Computed values

compound, case, theory, remark, "initial-state Si 2p core-electron binding energy shift (ΔCEBE) induced by the defect on one atom lying 4.1 Å from its centre, the higher in value of 2 classes at that radius [eV]", initial-state shift in the 2p binding energy of one silicon atom caused by the defect centered 4.2 Å away [eV]
SiO2/Si(001) under 1.5% biaxial compressive strain, "Si dangling bond (backed by three Si, a centre of the Pb family) (charge -1; 0.7 Å into the Si from the interface; nearest its centre are Si at 0.0 Å, Si at 2.3 Å and Si at 2.3 Å) in a stack", PBEsol on HSE06 geometries, atoms' shifts narrowly missed their lab check; one small model of the interface, -0.28, -0.29